Simulation summary

## HfO2 (Pca21), vacancy of Hf, charge -3, spin 1/2, about C1 symmetry, nucleus: Hf with 7 O at 2.00 to 2.27 Å, 2.12 Å from the atom with the most spin
HSE06 results
remark: this charge is never the stable one; the electron may be partly the host's own; the isotropic part lacks core polarization
smallest-magnitude principal value of the ¹⁷⁷Hf hyperfine tensor: -21.1 MHz
¹⁷⁷Hf A-tensor eigenvalue of intermediate magnitude: -22.2 MHz
hafnium-177 hyperfine interaction tensor eigenvalue farthest from zero: -23.7 MHz